First-principles data

Within WC, an orthorhombic Be1 Cd2 Se1 Te2(010) slab (Imm2, orthorhombic) (film thickness 8.5 Å) is found to have a CBM depth below vacuum of 3.86 eV. Within DFT-PBEsol, tetragonal Cl2 F1 K1 (P4/mmm, tetragonal) is found to have a cell volume per atom of 24.0 Å³ per atom. Within DFT-r2SCAN, a Ti atom occupying a Hf lattice site (Ti_Hf) (next to 3 C and 3 N) in monoclinic C2 Hf3 N3 Zr2 (C2/m, monoclinic) (sublattice concentration 1/9) is found to have a lattice parameter a of 5.617 Å, a b lattice parameter of 3.239 Å, a lattice parameter c of 13.35 Å, an average of the 6 shortest interatomic distances from the doping site of 2.250 Å and a relative variation of the volume per atom of -1.074 %. Within SOGGA, a Sb atom occupying a Mo lattice site (Sb_Mo) in tetragonal Hf1 Mo1 O4 (I4_1/amd, tetragonal) (sublattice concentration 1/4) is found to have a computed E_LUMO − E_HOMO of 0.000 eV. A S atom occupying a N lattice site (S_N) (site 3 of 7) in monoclinic Al3 Ga3 N7 Sc1 (Cm, monoclinic) (sublattice concentration 1/21) was studied in DD-r2SCANH, where its computed largest eigenvalue gap in the neighborhood of the Fermi level equals 2.735 eV, its computed E_LUMO − E_HOMO equals 1.504 eV, its total spin moment per cell equals 1 μ_B and its largest local spin magnetic moment μ_spin equals 0.087 μ_B. tetragonal K2 O1 (P4_2/mnm, tetragonal) was studied in DFT-HSE06, where its computed band gap equals 1.83 eV. A 2D form of monoclinic Se6 Sn1 Ta1 Zr1 (Cm, monoclinic) (2L) was studied in r2SCAN+D3(BJ), where its average nearest-neighbor distance equals 2.630 Å, its separation of the outermost nuclei along the surface normal equals 9.403 Å and its average interlayer distance d equals 6.173 Å. Within DFT-PBEsol, a Cd atom occupying a Pd lattice site (Cd_Pd) in cubic Fe12 Pd3 Pt1 (Im-3m, cubic) (sublattice concentration 1/6) (remark: doubtful) is found to have a substitution energy E_sub of 0.86 eV. Zr2CoSi (Pmc21) was studied in SevenNet-l3i5 (machine-learned potential), where its G_VRH equals 32.56 GPa, its isotropic Young's modulus in the Voigt–Reuss–Hill (VRH) scheme equals 90.94 GPa, its Poisson's ratio ν_H in the Hill approximation equals 0.397, its polycrystalline longitudinal sound velocity equals 5.421 km s⁻¹, its transverse elastic wave velocity in the polycrystal equals 2.244 km s⁻¹ and its Debye temperature from elastic constants equals 292.2 K. Bi substituting for Ta in wolframite-type ScTaO4 (P2/c) (1 in 4) was studied in DFT-HSE06, where its substitution energy E_sub equals 8.33 eV. tetragonal ordered LaP0.5As0.5 (P4/mmm, tetragonal) was studied in DFT-r2SCAN, where its cell volume per atom equals 28.8 Å³ per atom. A Zn atom occupying an As lattice site (Zn_As) in hexagonal As1 C2 Sb1 Zr4 (P-6m2, hexagonal) (sublattice concentration 1/4) was studied in DFT-r2SCAN, where its lattice parameter a equals 3.440 Å, its lattice parameter c equals 13.48 Å, its average of the 6 shortest interatomic distances from the doping site equals 2.825 Å and its relative variation of the volume per atom equals 0.060 %. cubic Ag1 Cu3 Hf4 Mg4 Zn4 (P-43m, cubic) was studied in PET-OMat-S (machine-learned potential), where its G_VRH equals 47.83 GPa, its isotropic Young's modulus in the Voigt–Reuss–Hill (VRH) scheme equals 122.6 GPa, its maximum zone-centre vibrational frequency of the computational cell equals 274.3 cm-1, its ΔH_mix relative to MgHfCuZn (F-43m) and MgHfAgZn (F-43m) equals 1.379 meV atom⁻¹, its Poisson's ratio ν_H in the Hill approximation equals 0.282 and its polycrystalline longitudinal sound velocity equals 4.343 km s⁻¹. Within rev-vdW-DF2, tetragonal Ba3 O4 Pb1 (P4mm, tetragonal) (remark: doubtful: the cell and its end members may not have kept one structure) is found to have a ΔH_mix relative to PbO (P4/nmm) and BaO (P4/nmm) of -3.858 meV atom⁻¹. A neutral As monovacancy (V_As) (next to 4 In) in orthorhombic Al1 As4 In7 P4 (Cmm2, orthorhombic) (32-atom supercell, elemental reference states) was studied in DFT-PBEsol, where its formation energy equals 2.42 eV. Within DFT-r2SCAN, Ga3NP2 (Imm2) is found to have a formation energy from the elements of -0.42 eV atom⁻¹. Within DFT (LDA), a F atom occupying an O lattice site (F_O) (site 3 of 3) in triclinic Cu1 O3 Ti1 (P-1, triclinic) (sublattice concentration 1/18) (remark: doubtful) is found to have a total spin moment per cell of 0.000 μ_B and a largest local spin magnetic moment μ_spin of 0.000 μ_B. Within r2SCAN+SOC, rhombohedral C1 Hf2 Mg1 (R-3m, rhombohedral) (remark: doubtful: it includes the strain energy of another functional's geometry) is found to have a formation energy from the elements of -0.58 eV atom⁻¹. tetragonal Ba1 P1 Pd1 (I4_1md, tetragonal) was studied in HSE12, where its computed band gap equals 0.00 eV. Within DFT-PBEsol, monoclinic Al1 Ga2 In1 Se6 (C2/c, monoclinic) is found to have an average electron effective mass of 0.09 m0. Within HSE06@PBE, a wurtzite CdSe(10-10) slab (P6_3mc, hexagonal) (film thickness 11.2 Å) is found to have a computed lowest direct bandgap of 1.900 eV. In experiments on bulk CdSe (P63mc), the band gap is 1.7 eV (300 K). Within rVV10, a Hf atom occupying a Ga lattice site (Hf_Ga) (site 1 of 2) in hexagonal Ga1 Se1 (P-6m2, hexagonal) (sublattice concentration 1/16) (remark: doubtful) is found to have a total spin moment per cell of 0.110 μ_B and a largest local spin magnetic moment μ_spin of 0.037 μ_B. Within DFT-r2SCAN, an In atom occupying a Mg lattice site (In_Mg) in rhombohedral Fe3 Mg2 P1 (R-3m, rhombohedral) (In doping level: 25%) (remark: not the ground state) is found to have a mean density of states in a window of roughly ±0.4 eV centred on E_F of 0.604 states/eV per atom, a degree of spin polarisation around E_F of -32.64 %, a total spin moment per cell of 11.45 μ_B and a largest local spin magnetic moment μ_spin of 2.097 μ_B. Within DFT-r2SCAN, the (100) surface of SrRuNiSi2 (I-4m2) (6.0 Å film) is found to have a WF of 3.81 eV. tetragonal Ga5 Sn1 Ti4 (P4/m, tetragonal) was studied in DFT-HSE06, where its mean density of states in a window of roughly ±0.2 eV centred on E_F equals 0.297 states/eV per atom. Within rev-vdW-DF2, trigonal Sn2 Te6 Ti1 (P-31m, trigonal) is found to have a mean density of states in a window of roughly ±0.4 eV centred on E_F of 0.795 states/eV per atom. A neutral Pt monovacancy (V_Pt) (site 1 of 7) in monoclinic In5 Pt11 (P2/m, monoclinic) (32-site supercell) was studied in DFT-HSE06, where its mean density of states in a window of roughly ±0.4 eV centred on E_F equals 0.317 states/eV per atom. an orthorhombic Nb1 Ti3(010) slab (Amm2, orthorhombic) (film thickness 9.5 Å) was studied in DFT-PBEsol, where its computed band gap equals 0.00 eV. As measured, bulk Nb1 Ti3 (phase not stated) has a band gap of 0 eV (a metal, no gap). Within DFT-PBEsol, a monoclinic O8 Pb2 Ti3(110) slab (C2/m, monoclinic) (film thickness 10.6 Å) is found to have a surface energy γ of 0.56 J m-2. Within DFT-r2SCAN, Ti4NbVSi4 (P4/m) is found to have a R(589 nm) of 51.20 %, a refractive index at 589 nm of 3.291, a refractive index at 193 nm of 2.159 and an extinction coefficient κ (λ = 193 nm) of 2.317. orthorhombic Mo2 Nb1 Si4 V3 (Amm2, orthorhombic) was studied in HISS, where its cell volume per atom equals 13.6 Å³ per atom. Within MACE-MPA-0 (machine-learned potential), Cd3Zn2SeTe2S2 (Pm) is found to have a cell volume per atom of 28.3 Å³ per atom.